First-principles data

LaPtP (P63/mmc); r2SCAN meta-GGA; mean atomic volume 21.2 Å³/atom